First-principles data

1. AuZn (P2_13): r2SCAN partial DOS of Au 5d states at EF per eV and Au atom 0.059, partial DOS of Zn 3d states at EF per eV and Zn atom 0.006